With PBEsol on r²SCAN geometries, we obtain for Fe migration by the vacancy mechanism in IrSi [Pnma] (on Ir's site, paired with a vacancy of Ir, axes b < a < c, rich limits set by the pure elements or spontaneous vacancies, ignoring other compounds) (remark: the same calculation in r2SCAN missed its lab check; an upper bound; diffusion in real samples may be far faster) a Q with thermal equilibrium vacancies (Ir-rich limit) of 4.65 eV and a Q with thermal equilibrium vacancies (Si-rich limit) of 3.19 eV.
With r²SCAN, we obtain for platinum diffusing by the vacancy mechanism in titanium silicon carbide (Ti$_{3}$SiC$_{2}$) [P6$_{3}$/mmc] (Si-site substitutional–vacancy pair, vacancy also on the Si site) (remark: this method missed its lab check; diffusion in real samples may be far faster) an activation energy for diffusion including the vacancy formation energy relative to bulk silicon of 2.62 eV.
Calculations on bismuth diffusing by the vacancy mechanism in vanadium nitride (VN) [P-6m2] (substitutional on the N site, paired with a N vacancy, chemical potentials limited by the elemental phases or spontaneous vacancy formation, competing compounds neglected) with RPBE on r²SCAN geometries (remark: the same calculation in r2SCAN missed its lab check; a structure wasn't relaxed in its final electronic state; an upper bound; diffusion in real samples may be far faster) yield a Q with thermal equilibrium vacancies (V-rich limit) of 3.98 eV and a Q with thermal equilibrium vacancies (N-rich limit) of 5.92 eV.
Calculations on potassium diffusing by the vacancy mechanism in tungsten carbide (WC) [P-6m2] (substitutional on the W site, paired with a W vacancy, chemical potentials limited by the elemental phases or spontaneous vacancy formation, competing compounds neglected) with r²SCAN (remark: this method missed its lab check; may not be converged with the cell's size; diffusion in real samples may be far faster) yield a Q with thermal equilibrium vacancies (W-rich limit) of 8.47 eV and a Q with thermal equilibrium vacancies (C-rich limit) of 8.01 eV.
Calculations on Fe migration by the vacancy mechanism in ZrC [Fm-3m] (on Zr's site, paired with a vacancy of Zr, rich limits set by the pure elements or spontaneous vacancies, ignoring other compounds) with r²SCAN (remark: this method missed its lab check; a lower path may be missing; diffusion in real samples may be far faster) yield a Q with thermal equilibrium vacancies (Zr-rich limit) of 9.64 eV and a Q with thermal equilibrium vacancies (C-rich limit) of 8.50 eV.
With RPBE on r²SCAN geometries, we obtain for hafnium diffusing by the vacancy mechanism in intermetallic RuTi [Pm-3m] (substitutional on the Ti site, paired with a Ti vacancy, chemical potentials limited by the elemental phases or spontaneous vacancy formation, competing compounds neglected) (remark: the same calculation in r2SCAN missed its lab check; diffusion in real samples may be far faster) a Q with thermal equilibrium vacancies (Ru-rich limit) of 4.38 eV and a Q with thermal equilibrium vacancies (Ti-rich limit) of 5.86 eV.
With r²SCAN, we obtain for potassium diffusing by the vacancy mechanism in purple plague (AuAl$_{2}$) [Fm-3m] (substitutional on the Al site, paired with an Al vacancy, chemical potentials limited by the elemental phases or spontaneous vacancy formation, competing compounds neglected) (remark: this method missed its lab check; may not be converged with the cell's size; diffusion in real samples may be far faster) a Q with thermal equilibrium vacancies (Au-rich limit) of 1.01 eV and a Q with thermal equilibrium vacancies (Al-rich limit) of 1.74 eV.